When Na$_{Ti}$ in cubic SrTiO$_{3}$ (in the growth that favours it most, with chemical potentials relative to the elements of -1.91 eV for Na and -8.87 eV for Ti) is calculated with r2SCAN with HSE06 band edges + a polaron self-interaction correction (remark: not checked against measurements), the defect formation energy of the -2 charge state for E$_{F}$ at the valence band edge is 5.79 eV.
We ran r2SCAN with HSE06 band edges on Ni$_{i}$ in A-type La$_{2}$O$_{3}$ (in the growth that favours it most, with chemical potentials relative to the elements of 0 eV for Ni) (remark: a lower state may be missing; not checked against measurements) and found that its defect formation energy of the +3 charge state for E$_{F}$ at the valence band edge is -3.15 eV, its defect formation energy of the +2 charge state for E$_{F}$ at the valence band edge is -2.31 eV, its defect formation energy of the +1 charge state for E$_{F}$ at the valence band edge is 0.20 eV, its defect formation energy of the 0 charge state for E$_{F}$ at the valence band edge is 3.04 eV, its defect formation energy of the -1 charge state for E$_{F}$ at the valence band edge is 7.85 eV and its defect formation energy of the -2 charge state for E$_{F}$ at the valence band edge is 12.44 eV.
When Bi on Ge's site in α-GeTe (R3m) (in the growth that favours it most, with chemical potentials relative to the elements of -0.68 eV for Bi and 0 eV for Ge) is calculated with r2SCAN+rVV10 with HSE06 band edges + a hydrogenic model with r2SCAN's band mass (remark: not checked against measurements), the defect formation energy of the 0 charge state for E$_{F}$ at the valence band edge is 1.21 eV.
When Si$_{i}$ in bromellite (BeO) (in the growth that favours it most, with chemical potentials relative to the elements of 0 eV for Si) is calculated with r2SCAN with HSE06 band edges (remark: a lower state may be missing; not checked against measurements), the defect formation energy of the +1 charge state for E$_{F}$ at the valence band edge is 7.11 eV, the defect formation energy of the 0 charge state for E$_{F}$ at the valence band edge is 13.23 eV, the defect formation energy of the -1 charge state for E$_{F}$ at the valence band edge is 19.85 eV and the defect formation energy of the -2 charge state for E$_{F}$ at the valence band edge is 27.18 eV.
We ran r2SCAN with HSE06 band edges on Sn$_{Si}$ in β-Si$_{3}$N$_{4}$ (in the growth that favours it most, with chemical potentials relative to the elements of 0 eV for Sn and -1.6 eV for Si) (remark: not converged with the cell's size; an unsure finite-size correction; not checked against measurements) and found that its defect formation energy of the -3 charge state for E$_{F}$ at the valence band edge is 17.78 eV and its defect formation energy of the -4 charge state for E$_{F}$ at the valence band edge is 23.21 eV.
We ran r2SCAN with HSE06 band edges on Sn on Li's site in ferroelectric LiNbO3 (R3c) (in the growth that favours it most, with chemical potentials relative to the elements of 0 eV for Sn and -2.35 eV for Li) (remark: not checked against measurements) and found that its defect formation energy of the +3 charge state for E$_{F}$ at the valence band edge is -9.82 eV, its defect formation energy of the +1 charge state for E$_{F}$ at the valence band edge is -1.43 eV and its defect formation energy with E$_{F}$ halfway between the VBM and CBM is -2.28 eV.
We ran hybrid DFT (HSE06) on Ir$_{Ti}$ in rutile TiO$_{2}$ (P4$_{2}$/mnm) (with the pure elements as reservoirs) (remark: a hybrid suits this metal reservoir poorly; not checked against measurements) and found that its defect formation energy of the -1 charge state for E$_{F}$ at the valence band edge is 9.54 eV.
We ran r2SCAN+rVV10 with HSE06 band edges on Ge on As's site in α-As2Te3 (C2/m) (on the 4i site with 6 Te neighbours at a mean 2.87 Å, in the growth that favours it most, with chemical potentials relative to the elements of -0.14 eV for Ge and -0.02 eV for As) (remark: not checked against measurements) and found that its defect formation energy of the +1 charge state for E$_{F}$ at the valence band edge is 0.33 eV, its defect formation energy of the 0 charge state for E$_{F}$ at the valence band edge is 0.48 eV, its defect formation energy of the -1 charge state for E$_{F}$ at the valence band edge is 0.57 eV and its defect formation energy with E$_{F}$ halfway between the VBM and CBM is 0.19 eV.
We ran r2SCAN with HSE06 band edges on Ru$_{i}$ in fluorite CaF$_{2}$ (in the growth that favours it most, with chemical potentials relative to the elements of 0 eV for Ru) (remark: a lower state may be missing; not checked against measurements) and found that its defect formation energy of the +1 charge state for E$_{F}$ at the valence band edge is 0.51 eV, its defect formation energy of the 0 charge state for E$_{F}$ at the valence band edge is 7.85 eV, its defect formation energy of the -1 charge state for E$_{F}$ at the valence band edge is 15.97 eV, its defect formation energy of the -2 charge state for E$_{F}$ at the valence band edge is 23.90 eV and its defect formation energy with E$_{F}$ halfway between the VBM and CBM is 5.24 eV.
We ran r2SCAN with HSE06 band edges on Ga on Ge's site in GeSi3 (P-4m2) (an ordered alloy, in the growth that favours it most, with chemical potentials relative to the elements of 0 eV for Ga and 0 eV for Ge) (remark: not checked against measurements) and found that its defect formation energy of the -1 charge state for E$_{F}$ at the valence band edge is 0.90 eV and its defect formation energy with E$_{F}$ halfway between the VBM and CBM is 0.44 eV.
We ran r2SCAN with HSE06 band edges on Mo$_{i}$ in YAG (Y$_{3}$Al$_{5}$O$_{12}$) (Ia$\bar{3}$d) (in the growth that favours it most, with chemical potentials relative to the elements of 0 eV for Mo) (remark: a lower state may be missing; an unsure finite-size correction; not checked against measurements) and found that its defect formation energy of the +6 charge state for E$_{F}$ at the valence band edge is -8.76 eV, its defect formation energy of the +5 charge state for E$_{F}$ at the valence band edge is -8.07 eV, its defect formation energy of the +4 charge state for E$_{F}$ at the valence band edge is -6.60 eV, its defect formation energy of the +3 charge state for E$_{F}$ at the valence band edge is -3.92 eV and its defect formation energy with E$_{F}$ halfway between the VBM and CBM is 5.46 eV.
We ran r2SCAN with HSE06 band edges on Ge$_{B}$ in c-BN (in the growth that favours it most, with chemical potentials relative to the elements of 0 eV for Ge and -1.6 eV for B) (remark: not converged with the cell's size; not checked against measurements) and found that its defect formation energy of the +1 charge state for E$_{F}$ at the valence band edge is 1.72 eV, its defect formation energy of the -1 charge state for E$_{F}$ at the valence band edge is 13.91 eV and its defect formation energy with E$_{F}$ halfway between the VBM and CBM is 4.61 eV.
We ran r2SCAN+rVV10 with HSE06 band edges on Al$_{As}$ in As$_{2}$Se$_{3}$ (C2/m) (on the 4i site with 6 Se neighbours at a mean 2.68 Å, in the growth that favours it most, with chemical potentials relative to the elements of -2.17 eV for Al and 0 eV for As) (remark: not checked against measurements) and found that its defect formation energy of the 0 charge state for E$_{F}$ at the valence band edge is -0.05 eV and its defect formation energy with E$_{F}$ halfway between the VBM and CBM is -0.05 eV.
We ran hybrid DFT (HSE06) on N$_{O}$ in HfO$_{2}$ (Pca2$_{1}$) (on the 4a site with 3 Hf + 1 O neighbours at a mean 2.21 Å, with the pure elements as reservoirs) (remark: an unsure finite-size correction; not checked against measurements) and found that its defect formation energy of the +5 charge state for E$_{F}$ at the valence band edge is -0.59 eV.
We ran r2SCAN with HSE06 band edges on P$_{Te}$ in alpha-TeO$_{2}$ (P4$_{1}$2$_{1}$2) (in the growth that favours it most, with chemical potentials relative to the elements of -4.32 eV for P and 0 eV for Te) (remark: not checked against measurements) and found that its defect formation energy of the +1 charge state for E$_{F}$ at the valence band edge is -0.29 eV, its defect formation energy of the 0 charge state for E$_{F}$ at the valence band edge is 2.00 eV, its defect formation energy of the -1 charge state for E$_{F}$ at the valence band edge is 4.47 eV and its defect formation energy with E$_{F}$ halfway between the VBM and CBM is 1.80 eV.
We ran r2SCAN with HSE06 band edges on Pb$_{C}$ in 3C-SiC (F$\bar{4}$3m) (in the growth that favours it most, with chemical potentials relative to the elements of 0 eV for Pb and -0.59 eV for C) (remark: not converged with the cell's size; the defect may not keep this charge in a larger cell; an unsure finite-size correction; not checked against measurements) and found that its defect formation energy of the +5 charge state for E$_{F}$ at the valence band edge is 7.33 eV and its defect formation energy of the +4 charge state for E$_{F}$ at the valence band edge is 6.74 eV.